First-principles data

| formula | method | remark | activation enthalpy at 298 K (from separated reactants, singlet path) [kJ/mol] |
|---|---|---|---|
| ligand-exchange pathway from Al(CH$_{3}$)$_{2}$Cl + Si$_{2}$H$_{6}$ to AlH(CH$_{3}$)$_{2}$ + SiH$_{3}$SiH$_{2}$Cl in the gas phase | PW6B95-D3(BJ)//ωB97X-D3(BJ) | not checked against measurements; the saddle lies below the separated products | 68.1 |